Relaxed structures from a DFT study of In at the coincidence interface of Cu(111) with N-terminated wurtzite AlN(000-1)

They can include metastable forms and reference structures, such as a clean host or a free molecule. Learned potentials proposed many of the starting structures, and made any amorphous part.

A periodic cell (Al36Cu88InN36), relaxed in r2SCAN with the first 31 atoms held:
161
Lattice="8.849 2.1896 0 -6.3207 6.5687 0 0 0 24.7168" pbc="T T T"
N 1.268 1.197 20.802
N 4.221 1.946 20.802
N 7.165 2.668 20.793
N -0.849 3.388 20.788
N 2.096 4.128 20.802
N 5.052 4.867 20.788
N -2.939 5.585 20.788
N -0.002 6.317 20.793
N 2.95 7.044 20.793
Al 0.83 2.898 21.421
Al 3.788 3.657 21.421
Al -4.21 4.382 21.43
Al 6.73 4.368 21.43
Al -1.256 5.09 21.43
Al 1.677 5.837 21.444
Al -3.354 7.285 21.421
Al -0.411 8.023 21.444
Al 2.526 8.738 21.444
Cu -1.247 3.169 23.728
Cu 5.062 5.321 23.728
Cu -2.551 5.35 23.728
Cu -0.003 0.985 23.821
Cu 6.315 3.136 23.768
Cu 0.018 5.347 23.768
Cu 2.548 5.335 23.821
Cu -5.069 5.356 23.768
Cu -1.281 7.52 23.821
Cu 1.264 7.533 23.75
Cu 2.514 0.971 23.884
Cu 3.793 3.137 23.884
Cu 1.278 3.162 23.884
Cu 7.619 2.389 1.149
Cu -3.763 4.583 1.108
Cu -1.228 4.594 1.11
Cu 6.365 4.584 1.106
Cu 0.043 6.778 1.149
Cu 0.029 2.402 1.163
Cu 2.564 2.398 1.204
Cu 5.106 2.388 1.17
Cu 1.303 4.605 1.176
Cu 3.838 4.593 1.161
Cu -5.036 6.769 1.175
Cu -2.494 6.766 1.16
Cu 2.559 6.783 1.152
Cu -1.203 1.643 3.191
Cu 1.328 1.642 3.219
Cu 3.866 1.639 3.215
Cu 6.39 1.639 3.203
Cu -2.461 3.834 3.166
Cu 0.064 3.835 3.197
Cu 2.599 3.841 3.215
Cu 5.128 3.839 3.19
Cu -3.723 6.016 3.198
Cu -1.192 6.016 3.192
Cu 1.333 6.027 3.211
Cu 3.862 6.033 3.192
Cu 2.591 8.213 3.21
Cu -1.166 3.085 5.241
Cu 6.419 3.079 5.242
Cu 5.155 5.274 5.239
Cu 0.097 0.897 5.257
Cu 2.628 0.889 5.263
Cu 1.371 3.087 5.258
Cu 3.898 3.078 5.254
Cu -4.962 5.275 5.258
Cu -2.431 5.265 5.25
Cu 0.1 5.266 5.256
Cu 2.632 5.274 5.256
Cu -1.163 7.448 5.256
Cu 1.36 7.459 5.256
Cu 2.668 2.327 7.318
Cu 5.2 2.308 7.292
Cu 7.728 2.316 7.288
Cu 0.149 2.351 7.29
Cu -3.683 4.517 7.298
Cu -1.135 4.531 7.306
Cu 1.391 4.523 7.316
Cu 3.914 4.508 7.295
Cu 6.458 4.516 7.28
Cu -4.925 6.712 7.318
Cu -2.404 6.707 7.317
Cu 0.134 6.706 7.313
Cu 2.652 6.699 7.308
Cu -0.999 1.535 9.278
Cu 5.178 3.732 9.29
Cu -2.393 3.804 9.302
Cu 1.452 1.553 9.397
Cu 3.967 1.597 9.4
Cu 0.11 3.782 9.388
Cu 2.622 3.752 9.395
Cu -3.606 5.944 9.397
Cu 3.937 5.89 9.365
Cu -1.085 6.025 9.389
Cu 1.412 5.956 9.388
Cu 2.753 8.074 9.385
Cu 0.222 8.178 9.374
In 6.566 4.41 11.314
Cu 0.214 0.66 11.387
Cu 2.801 0.799 11.423
Cu 1.226 2.946 11.409
Cu 3.924 3.181 11.388
Cu -4.592 4.929 11.42
Cu -2.145 5.152 11.38
Cu 0.203 5.249 11.437
Cu 2.628 5.218 11.436
Cu -0.943 7.662 11.42
Cu 1.519 7.375 11.451
N -1.309 5.115 13.234
N 1.637 5.855 13.241
N 5.842 1.463 13.304
N 8.773 2.216 13.262
N 0.8 2.936 13.32
N 3.752 3.674 13.291
N 4.576 6.606 13.304
N 2.897 0.75 13.364
N 6.678 4.403 13.384
Al 1.209 1.231 13.888
Al 4.163 1.967 13.891
Al 7.099 2.671 13.889
Al -0.871 3.434 13.879
Al 2.064 4.141 13.882
Al 4.972 4.909 13.898
Al -2.995 5.616 13.885
Al -0.059 6.339 13.877
Al 2.899 7.088 13.874
N 1.22 1.221 15.795
N 4.179 1.962 15.798
N 7.123 2.681 15.787
N -0.876 3.418 15.783
N 2.074 4.149 15.785
N 5.011 4.883 15.794
N -2.976 5.602 15.79
N -0.034 6.326 15.776
N 2.904 7.07 15.777
Al 2.915 0.739 16.382
Al 5.862 1.463 16.388
Al 8.808 2.2 16.395
Al 0.81 2.928 16.386
Al 3.757 3.66 16.397
Al 6.704 4.39 16.378
Al -1.296 5.114 16.394
Al 1.652 5.848 16.389
Al 4.596 6.586 16.385
N 2.932 0.732 18.289
N 5.88 1.457 18.287
N 8.827 2.19 18.291
N 0.824 2.919 18.289
N 3.771 3.652 18.296
N 6.719 4.379 18.28
N -1.279 5.107 18.288
N 1.667 5.84 18.287
N 4.614 6.576 18.284
Al 1.247 1.213 18.894
Al 4.198 1.947 18.894
Al 7.142 2.676 18.891
Al -0.863 3.401 18.886
Al 2.086 4.138 18.897
Al 5.037 4.872 18.885
Al -2.964 5.596 18.886
Al -0.016 6.324 18.894
Al 2.931 7.057 18.894

A periodic cell (Al36Cu87InN36), relaxed in r2SCAN with the first 31 atoms held:
160
Lattice="8.849 2.1896 0 -6.3207 6.5687 0 0 0 24.7168" pbc="T T T"
N 1.268 1.197 20.802
N 4.221 1.946 20.802
N 7.165 2.668 20.793
N -0.849 3.388 20.788
N 2.096 4.128 20.802
N 5.052 4.867 20.788
N -2.939 5.585 20.788
N -0.002 6.317 20.793
N 2.95 7.044 20.793
Al 0.83 2.898 21.421
Al 3.788 3.657 21.421
Al -4.21 4.382 21.43
Al 6.73 4.368 21.43
Al -1.256 5.09 21.43
Al 1.677 5.837 21.444
Al -3.354 7.285 21.421
Al -0.411 8.023 21.444
Al 2.526 8.738 21.444
Cu -1.247 3.169 23.728
Cu 5.062 5.321 23.728
Cu -2.551 5.35 23.728
Cu -0.003 0.985 23.821
Cu 6.315 3.136 23.768
Cu 0.018 5.347 23.768
Cu 2.548 5.335 23.821
Cu -5.069 5.356 23.768
Cu -1.281 7.52 23.821
Cu 1.264 7.533 23.75
Cu 2.514 0.971 23.884
Cu 3.793 3.137 23.884
Cu 1.278 3.162 23.884
Cu -3.799 4.603 1.112
Cu -1.265 4.616 1.11
Cu 6.329 4.604 1.112
Cu -0.009 2.423 1.163
Cu 2.529 2.419 1.206
Cu 5.072 2.41 1.178
Cu 7.585 2.41 1.154
Cu 1.266 4.625 1.177
Cu 3.803 4.613 1.166
Cu -5.071 6.79 1.175
Cu -2.528 6.788 1.163
Cu 0.008 6.801 1.154
Cu 2.524 6.803 1.155
Cu -1.274 1.68 3.199
Cu 1.255 1.683 3.218
Cu 3.795 1.678 3.218
Cu 6.323 1.68 3.216
Cu -2.53 3.873 3.173
Cu -0.01 3.873 3.198
Cu 2.529 3.88 3.22
Cu 5.061 3.879 3.206
Cu -3.791 6.057 3.2
Cu -1.262 6.056 3.196
Cu 1.265 6.065 3.212
Cu 3.797 6.069 3.203
Cu 2.526 8.25 3.216
Cu -0.006 0.952 5.265
Cu 2.515 0.952 5.262
Cu -1.271 3.14 5.253
Cu 1.262 3.148 5.26
Cu 3.794 3.135 5.264
Cu 6.318 3.138 5.271
Cu -5.054 5.331 5.27
Cu -2.534 5.326 5.253
Cu -0.001 5.328 5.253
Cu 2.535 5.334 5.264
Cu 5.062 5.33 5.265
Cu -1.269 7.514 5.26
Cu 1.266 7.519 5.263
Cu 0.011 2.407 7.297
Cu 2.518 2.41 7.322
Cu 5.058 2.395 7.326
Cu 7.6 2.401 7.315
Cu -3.801 4.582 7.33
Cu -1.278 4.607 7.307
Cu 1.263 4.609 7.311
Cu 3.795 4.57 7.308
Cu 6.339 4.586 7.328
Cu -5.066 6.773 7.331
Cu -2.567 6.797 7.295
Cu 0.003 6.796 7.293
Cu 2.523 6.775 7.319
Cu 0.011 3.841 9.314
Cu -1.293 6.197 9.28
Cu 1.295 1.615 9.403
Cu -1.189 1.656 9.38
Cu 3.791 1.732 9.408
Cu 6.382 1.731 9.386
Cu -2.574 3.817 9.393
Cu 2.49 3.858 9.404
Cu 5.085 3.859 9.389
Cu -3.798 5.993 9.413
Cu 3.732 5.982 9.36
Cu 1.2 6.066 9.396
Cu 2.553 8.173 9.411
Cu 0.074 0.768 11.412
Cu 2.698 0.827 11.41
Cu 1.126 3.042 11.399
Cu 3.823 3.383 11.414
Cu -4.052 4.406 11.39
Cu 6.465 4.396 11.393
In -1.2 4.835 11.355
Cu 2.325 5.364 11.412
Cu -1.131 7.803 11.399
Cu 1.261 7.52 11.503
N 8.815 2.2 13.238
N 1.704 5.853 13.239
N -0.427 7.984 13.246
N 0.838 2.925 13.322
N 3.793 3.637 13.331
N -4.199 4.385 13.305
N 6.727 4.381 13.305
N -3.377 7.285 13.329
N -1.25 5.079 13.413
Al 7.129 2.673 13.836
Al 2.968 7.075 13.831
Al 1.256 1.212 13.868
Al 4.21 1.931 13.88
Al -0.841 3.349 13.933
Al 2.108 4.136 13.877
Al 5.046 4.868 13.869
Al -2.962 5.596 13.905
Al 0.03 6.315 13.89
N 1.258 1.207 15.781
N 4.216 1.934 15.788
N 7.151 2.662 15.759
N -0.844 3.383 15.818
N 2.103 4.135 15.787
N 5.05 4.863 15.787
N -2.946 5.59 15.803
N 0.011 6.316 15.786
N 2.948 7.058 15.755
Al 0.849 2.909 16.392
Al 3.792 3.642 16.377
Al 6.729 4.36 16.384
Al -1.259 5.098 16.386
Al 1.697 5.839 16.384
Al 4.629 6.565 16.376
Al -3.375 7.293 16.385
Al -0.421 8.018 16.385
Al 2.518 8.752 16.371
N 0.845 2.908 18.296
N 3.789 3.641 18.288
N 6.735 4.365 18.287
N -1.259 5.099 18.288
N 1.69 5.833 18.287
N 4.632 6.565 18.283
N -3.372 7.293 18.292
N -0.422 8.018 18.287
N 2.524 8.751 18.28
Al 1.262 1.203 18.891
Al 4.215 1.94 18.89
Al 7.161 2.666 18.889
Al -0.847 3.392 18.879
Al 2.106 4.13 18.891
Al 5.052 4.862 18.88
Al -2.946 5.587 18.879
Al 0.002 6.316 18.888
Al 2.95 7.051 18.887

A periodic cell (Al36Cu87InN36), relaxed in r2SCAN with the first 31 atoms held:
160
Lattice="8.849 2.1896 0 -6.3207 6.5687 0 0 0 24.7168" pbc="T T T"
N 1.268 1.197 20.802
N 4.221 1.946 20.802
N 7.165 2.668 20.793
N -0.849 3.388 20.788
N 2.096 4.128 20.802
N 5.052 4.867 20.788
N -2.939 5.585 20.788
N -0.002 6.317 20.793
N 2.95 7.044 20.793
Al 0.83 2.898 21.421
Al 3.788 3.657 21.421
Al -4.21 4.382 21.43
Al 6.73 4.368 21.43
Al -1.256 5.09 21.43
Al 1.677 5.837 21.444
Al -3.354 7.285 21.421
Al -0.411 8.023 21.444
Al 2.526 8.738 21.444
Cu -1.247 3.169 23.728
Cu 5.062 5.321 23.728
Cu -2.551 5.35 23.728
Cu -0.003 0.985 23.821
Cu 6.315 3.136 23.768
Cu 0.018 5.347 23.768
Cu 2.548 5.335 23.821
Cu -5.069 5.356 23.768
Cu -1.281 7.52 23.821
Cu 1.264 7.533 23.75
Cu 2.514 0.971 23.884
Cu 3.793 3.137 23.884
Cu 1.278 3.162 23.884
Cu -3.8 4.606 1.115
Cu -1.266 4.62 1.116
Cu 6.328 4.608 1.115
Cu -0.009 2.427 1.166
Cu 2.528 2.422 1.208
Cu 5.07 2.413 1.18
Cu 7.583 2.414 1.156
Cu 1.264 4.627 1.18
Cu 3.801 4.615 1.166
Cu -5.071 6.793 1.179
Cu -2.529 6.791 1.166
Cu 0.007 6.803 1.157
Cu 2.523 6.805 1.157
Cu -1.274 1.688 3.204
Cu 1.254 1.687 3.223
Cu 3.795 1.685 3.223
Cu 6.321 1.687 3.218
Cu -2.532 3.879 3.18
Cu -0.012 3.88 3.206
Cu 2.525 3.885 3.224
Cu 5.058 3.885 3.206
Cu -3.791 6.061 3.205
Cu -1.263 6.063 3.205
Cu 1.261 6.071 3.218
Cu 3.792 6.074 3.205
Cu 2.523 8.256 3.217
Cu -0.008 0.96 5.271
Cu 2.521 0.957 5.266
Cu 3.792 3.148 5.267
Cu -1.273 3.15 5.267
Cu 1.259 3.153 5.267
Cu 6.313 3.152 5.269
Cu -5.059 5.34 5.269
Cu -2.532 5.335 5.267
Cu -0.005 5.336 5.269
Cu 2.526 5.342 5.271
Cu 5.055 5.342 5.267
Cu -1.268 7.526 5.271
Cu 1.26 7.529 5.268
Cu 0.006 2.421 7.315
Cu 2.522 2.416 7.318
Cu 5.05 2.421 7.328
Cu 7.582 2.414 7.316
Cu -3.802 4.598 7.331
Cu -1.275 4.611 7.331
Cu 1.253 4.602 7.329
Cu 3.785 4.592 7.316
Cu 6.321 4.607 7.331
Cu -5.059 6.793 7.327
Cu -2.546 6.803 7.316
Cu -0.007 6.799 7.318
Cu 2.518 6.791 7.317
Cu -1.227 1.679 9.361
Cu 1.28 1.67 9.397
Cu 3.787 1.708 9.398
Cu 6.302 1.718 9.376
Cu -2.534 3.874 9.423
Cu -0.047 3.887 9.407
Cu 2.502 3.86 9.398
Cu 5.086 3.9 9.407
Cu -3.793 6.02 9.405
Cu 1.233 6.032 9.378
Cu 3.762 6.027 9.362
Cu -1.289 6.101 9.362
Cu 2.559 8.244 9.375
Cu 2.588 0.839 11.398
Cu 0.028 0.972 11.419
Cu 1.13 3.147 11.399
Cu 3.856 3.255 11.399
Cu -3.962 4.445 11.392
Cu 6.547 4.55 11.392
Cu -1.327 4.833 11.393
Cu 2.524 5.298 11.42
Cu -1.298 7.541 11.421
In 1.26 7.524 11.56
N 8.79 2.183 13.244
N 1.718 5.873 13.244
N -0.4 7.962 13.244
N 0.844 2.914 13.31
N 3.796 3.631 13.308
N -4.208 4.381 13.304
N 6.725 4.365 13.304
N -1.256 5.083 13.305
N -3.38 7.284 13.31
Al 1.257 1.208 13.865
Al 4.212 1.927 13.865
Al 7.117 2.689 13.896
Al -0.85 3.381 13.856
Al 2.112 4.126 13.866
Al 5.047 4.865 13.856
Al -2.937 5.584 13.856
Al -0.001 6.261 13.898
Al 2.993 7.07 13.897
N 1.255 1.2 15.772
N 4.221 1.93 15.772
N 7.15 2.659 15.784
N -0.845 3.387 15.778
N 2.106 4.134 15.772
N 5.049 4.859 15.778
N -2.943 5.587 15.778
N 0.01 6.306 15.785
N 2.95 7.057 15.784
Al 0.841 2.91 16.372
Al 3.794 3.638 16.372
Al -4.207 4.373 16.377
Al 6.733 4.372 16.377
Al -1.264 5.088 16.378
Al 1.695 5.83 16.392
Al -3.373 7.285 16.372
Al -0.425 8.007 16.392
Al 2.52 8.754 16.392
N 0.844 2.907 18.282
N 3.79 3.638 18.282
N 6.737 4.367 18.281
N -1.26 5.096 18.281
N 1.689 5.83 18.288
N 4.635 6.564 18.281
N -3.371 7.291 18.282
N -0.423 8.014 18.288
N 2.525 8.751 18.288
Al 1.265 1.205 18.892
Al 4.214 1.938 18.892
Al 7.159 2.667 18.891
Al -0.845 3.391 18.881
Al 2.105 4.125 18.892
Al 5.053 4.86 18.881
Al -2.945 5.586 18.881
Al 0.001 6.311 18.891
Al 2.952 7.048 18.891

A periodic cell (Al36Cu87InN36), relaxed in r2SCAN with the first 31 atoms held:
160
Lattice="8.849 2.1896 0 -6.3207 6.5687 0 0 0 24.7168" pbc="T T T"
N 1.268 1.197 20.802
N 4.221 1.946 20.802
N 7.165 2.668 20.793
N -0.849 3.388 20.788
N 2.096 4.128 20.802
N 5.052 4.867 20.788
N -2.939 5.585 20.788
N -0.002 6.317 20.793
N 2.95 7.044 20.793
Al 0.83 2.898 21.421
Al 3.788 3.657 21.421
Al -4.21 4.382 21.43
Al 6.73 4.368 21.43
Al -1.256 5.09 21.43
Al 1.677 5.837 21.444
Al -3.354 7.285 21.421
Al -0.411 8.023 21.444
Al 2.526 8.738 21.444
Cu -1.247 3.169 23.728
Cu 5.062 5.321 23.728
Cu -2.551 5.35 23.728
Cu -0.003 0.985 23.821
Cu 6.315 3.136 23.768
Cu 0.018 5.347 23.768
Cu 2.548 5.335 23.821
Cu -5.069 5.356 23.768
Cu -1.281 7.52 23.821
Cu 1.264 7.533 23.75
Cu 2.514 0.971 23.884
Cu 3.793 3.137 23.884
Cu 1.278 3.162 23.884
Cu -3.799 4.606 1.121
Cu -1.267 4.619 1.122
Cu 6.328 4.609 1.121
Cu -0.009 2.428 1.172
Cu 2.528 2.422 1.211
Cu 5.072 2.414 1.185
Cu 7.584 2.415 1.164
Cu 1.263 4.628 1.185
Cu 3.802 4.615 1.172
Cu -5.071 6.791 1.184
Cu -2.53 6.79 1.171
Cu 0.006 6.804 1.165
Cu 2.522 6.804 1.164
Cu -1.274 1.692 3.214
Cu 1.255 1.687 3.228
Cu 3.795 1.685 3.228
Cu 6.323 1.688 3.231
Cu -2.531 3.879 3.195
Cu -0.012 3.881 3.219
Cu 2.526 3.885 3.228
Cu 5.06 3.885 3.219
Cu -3.792 6.059 3.219
Cu -1.265 6.061 3.216
Cu 1.259 6.071 3.231
Cu 3.795 6.073 3.215
Cu 2.523 8.255 3.23
Cu -0.009 0.962 5.281
Cu 2.519 0.957 5.275
Cu 3.792 3.146 5.274
Cu -1.273 3.154 5.29
Cu 1.261 3.153 5.275
Cu 6.321 3.152 5.287
Cu -5.061 5.333 5.287
Cu -2.536 5.331 5.29
Cu -0.009 5.341 5.288
Cu 2.529 5.34 5.28
Cu 5.06 5.338 5.289
Cu -1.269 7.523 5.281
Cu 1.26 7.528 5.294
Cu 0.008 2.429 7.33
Cu 2.522 2.416 7.328
Cu 5.064 2.411 7.326
Cu 1.256 4.62 7.328
Cu 3.79 4.586 7.331
Cu -5.075 6.786 7.326
Cu -2.553 6.801 7.331
Cu 7.595 2.413 7.35
Cu -3.803 4.583 7.367
Cu -1.287 4.62 7.369
Cu 6.336 4.613 7.368
Cu -0.012 6.81 7.352
Cu 2.512 6.782 7.351
Cu -1.161 1.659 9.402
Cu 1.288 1.651 9.405
Cu 3.8 1.724 9.404
Cu 6.373 1.755 9.444
Cu 5.061 3.848 9.373
Cu 0.012 3.89 9.374
Cu 2.482 3.863 9.405
Cu 3.714 5.979 9.402
Cu -3.824 6.066 9.373
Cu 1.167 6.074 9.445
Cu -1.305 6.168 9.403
Cu 2.556 8.165 9.443
In -2.532 3.873 10.16
Cu 0.13 0.726 11.447
Cu 2.69 0.869 11.405
Cu 1.105 3.042 11.406
Cu 3.779 3.329 11.406
Cu 6.421 3.646 11.444
Cu -4.676 4.993 11.441
Cu -0.49 5.173 11.441
Cu 2.264 5.33 11.447
Cu -1.14 7.753 11.448
Cu 1.259 7.519 11.556
N 8.824 2.185 13.288
N 0.846 2.899 13.316
N 3.781 3.638 13.314
N 6.713 4.336 13.254
N -4.228 4.406 13.255
N -1.225 5.088 13.255
N 1.703 5.845 13.286
N -3.366 7.294 13.315
N -0.417 7.992 13.286
Al -0.863 3.368 13.802
Al 5.043 4.883 13.801
Al -2.919 5.579 13.801
Al 1.269 1.202 13.887
Al 4.212 1.941 13.887
Al 7.142 2.668 13.893
Al 2.1 4.121 13.887
Al 0.005 6.293 13.893
Al 2.963 7.059 13.893
N -0.85 3.383 15.746
N 5.049 4.866 15.746
N -2.938 5.584 15.746
N 1.263 1.2 15.79
N 4.218 1.937 15.789
N 7.156 2.659 15.789
N 2.102 4.128 15.789
N 0.007 6.312 15.789
N 2.947 7.052 15.789
Al 0.832 2.908 16.368
Al 3.796 3.647 16.369
Al -4.204 4.376 16.357
Al 6.729 4.373 16.357
Al -1.264 5.085 16.357
Al 1.69 5.829 16.391
Al -3.366 7.279 16.369
Al -0.424 8.012 16.39
Al 2.524 8.751 16.39
N 0.84 2.907 18.283
N 3.791 3.642 18.283
N 6.735 4.368 18.272
N -1.261 5.093 18.272
N 1.688 5.83 18.292
N 4.638 6.564 18.272
N -3.368 7.287 18.284
N -0.422 8.015 18.292
N 2.525 8.75 18.292
Al 1.266 1.204 18.885
Al 4.215 1.939 18.886
Al 7.16 2.668 18.884
Al -0.848 3.391 18.875
Al 2.104 4.125 18.886
Al 5.054 4.863 18.875
Al -2.943 5.583 18.875
Al -0.001 6.311 18.884
Al 2.953 7.047 18.884

A periodic cell (Al36Cu87InN36), relaxed in r2SCAN with the first 31 atoms held:
160
Lattice="8.849 2.1896 0 -6.3207 6.5687 0 0 0 24.7168" pbc="T T T"
N 1.268 1.197 20.802
N 4.221 1.946 20.802
N 7.165 2.668 20.793
N -0.849 3.388 20.788
N 2.096 4.128 20.802
N 5.052 4.867 20.788
N -2.939 5.585 20.788
N -0.002 6.317 20.793
N 2.95 7.044 20.793
Al 0.83 2.898 21.421
Al 3.788 3.657 21.421
Al -4.21 4.382 21.43
Al 6.73 4.368 21.43
Al -1.256 5.09 21.43
Al 1.677 5.837 21.444
Al -3.354 7.285 21.421
Al -0.411 8.023 21.444
Al 2.526 8.738 21.444
Cu -1.247 3.169 23.728
Cu 5.062 5.321 23.728
Cu -2.551 5.35 23.728
Cu -0.003 0.985 23.821
Cu 6.315 3.136 23.768
Cu 0.018 5.347 23.768
Cu 2.548 5.335 23.821
Cu -5.069 5.356 23.768
Cu -1.281 7.52 23.821
Cu 1.264 7.533 23.75
Cu 2.514 0.971 23.884
Cu 3.793 3.137 23.884
Cu 1.278 3.162 23.884
Cu -3.801 4.6 1.11
Cu -1.267 4.614 1.111
Cu 6.326 4.601 1.113
Cu -0.011 2.42 1.162
Cu 2.527 2.413 1.205
Cu 5.069 2.406 1.181
Cu 7.58 2.407 1.156
Cu 1.264 4.622 1.178
Cu 3.801 4.608 1.164
Cu -5.075 6.786 1.173
Cu -2.53 6.785 1.163
Cu 0.006 6.798 1.157
Cu 2.522 6.799 1.154
Cu -1.278 1.677 3.201
Cu 1.25 1.674 3.215
Cu 3.793 1.67 3.223
Cu 6.319 1.675 3.226
Cu -2.533 3.869 3.172
Cu -0.014 3.869 3.199
Cu 2.526 3.87 3.216
Cu 5.057 3.872 3.208
Cu -3.798 6.051 3.195
Cu -1.266 6.053 3.2
Cu 1.262 6.061 3.215
Cu 3.794 6.06 3.198
Cu 2.517 8.243 3.214
Cu -2.546 5.325 5.247
Cu -0.017 0.942 5.261
Cu 2.511 0.941 5.26
Cu -1.276 3.136 5.256
Cu 1.258 3.134 5.254
Cu 3.791 3.123 5.267
Cu 6.313 3.134 5.278
Cu -5.066 5.316 5.255
Cu -0.004 5.325 5.257
Cu 2.531 5.315 5.255
Cu 5.06 5.32 5.264
Cu -1.272 7.505 5.279
Cu 1.256 7.509 5.279
Cu 0.006 2.397 7.297
Cu 2.514 2.393 7.321
Cu 5.06 2.391 7.34
Cu 7.586 2.394 7.329
Cu -3.813 4.57 7.315
Cu -1.308 4.622 7.28
Cu 1.256 4.587 7.304
Cu 3.799 4.556 7.306
Cu 6.343 4.587 7.345
Cu -5.077 6.749 7.301
Cu 2.516 6.737 7.304
Cu -2.569 6.794 7.316
Cu -0.011 6.778 7.336
Cu -0.124 3.934 9.256
Cu 1.295 1.542 9.36
Cu -1.182 1.634 9.414
Cu 3.804 1.715 9.415
Cu 6.361 1.698 9.419
Cu -2.552 3.854 9.423
Cu 2.516 3.861 9.374
Cu 5.121 3.863 9.401
Cu -3.808 5.973 9.391
Cu 1.205 6.026 9.419
Cu 3.772 5.975 9.357
Cu -1.315 6.138 9.373
Cu 2.52 8.113 9.352
Cu 0.186 0.509 11.392
Cu 2.72 0.726 11.406
In 0.901 3.123 11.362
Cu 3.876 3.353 11.409
Cu -4.001 4.473 11.398
Cu 6.528 4.564 11.401
Cu -1.405 4.878 11.393
Cu 2.496 5.415 11.424
Cu -1.179 7.678 11.421
Cu 1.179 7.411 11.506
N 1.719 5.851 13.228
N -0.416 7.983 13.229
N -0.016 0.019 13.266
N 2.939 0.73 13.331
N 3.789 3.637 13.326
N -4.208 4.384 13.308
N 6.73 4.38 13.306
N -1.26 5.084 13.308
N 0.844 2.943 13.439
Al 7.136 2.674 13.825
Al 0.012 6.287 13.839
Al 2.967 7.079 13.847
Al 1.262 1.203 13.914
Al 4.22 1.933 13.876
Al -0.881 3.398 13.922
Al 2.136 4.165 13.933
Al 5.049 4.867 13.863
Al -2.941 5.595 13.866
N 1.261 1.21 15.807
N 4.22 1.937 15.785
N 7.154 2.664 15.754
N -0.851 3.395 15.815
N 2.113 4.143 15.816
N 5.051 4.863 15.783
N -2.944 5.593 15.785
N 0.012 6.311 15.759
N 2.948 7.06 15.765
Al 0.842 2.918 16.393
Al 3.802 3.642 16.39
Al -4.214 4.379 16.369
Al 6.731 4.363 16.378
Al -1.262 5.107 16.381
Al 1.692 5.848 16.39
Al -3.367 7.291 16.386
Al -0.416 8.013 16.371
Al 2.516 8.754 16.378
N 0.844 2.912 18.298
N 3.793 3.641 18.295
N 6.736 4.366 18.285
N -1.259 5.103 18.286
N 1.688 5.837 18.291
N 4.634 6.567 18.28
N -3.368 7.293 18.293
N -0.42 8.017 18.28
N 2.523 8.752 18.285
Al 1.264 1.206 18.889
Al 4.219 1.939 18.89
Al 7.16 2.667 18.887
Al -0.848 3.395 18.878
Al 2.106 4.132 18.891
Al 5.055 4.864 18.88
Al -2.945 5.588 18.879
Al 0.002 6.318 18.889
Al 2.952 7.053 18.887
